Simulation summary

TiSnTe (P4/nmm) / PET-OMat-S (machine-learned potential) (remark: without LO-TO splitting) / ω_max(Γ) 233 1/cm
ordered In0.5Al0.5Sb (P-4m2, no. 115), ε_biax = -0.8% in the (001) plane / DFT (PBEsol) (remark: without LO-TO splitting) / ω_max(Γ) 321 1/cm
AlFeB2O6 (R-3, no. 148) / DFT (r2SCAN) (remark: not the ground state; without LO-TO splitting) / ω_max(Γ) 1243 1/cm
KAuICl (R3m, no. 160) / SevenNet-0 (machine-learned potential) (remark: without LO-TO splitting) / ω_max(Γ) 301 1/cm
Ca6SnS8 (Fm-3m, no. 225) / DFT (r2SCAN) (remark: without LO-TO splitting) / ω_max(Γ) 286 1/cm
AlBN2 (Pm, no. 6), P = 5 GPa / rev-vdW-DF2 (remark: without LO-TO splitting) / ω_max(Γ) 1347 1/cm
Zr3SSe5 (P3m1, no. 156) / rVV10 (remark: without LO-TO splitting) / ω_max(Γ) 296 1/cm
CuPt-ordered Ga0.5Al0.5As, P = 0.5 GPa / DFT (PBEsol) (remark: without LO-TO splitting) / ω_max(Γ) 361 1/cm
BeAg2TiO4 (I-42m, no. 121) / DFT (r2SCAN) (remark: without LO-TO splitting) / ω_max(Γ) 733 1/cm
ordered Hf0.5Zr0.5O2 (Pc, no. 7), ε_biax = +0.5% in the (001) plane / DFT (PBEsol) (remark: without LO-TO splitting) / ω_max(Γ) 713 1/cm
SbSO (I4/mmm), -1% uniaxial strain along [110] / AM05 (remark: without LO-TO splitting) / ω_max(Γ) 504 1/cm
ScTa3Ag4 (I4mm) / DFT (PBEsol) (remark: without LO-TO splitting) / ω_max(Γ) 246 1/cm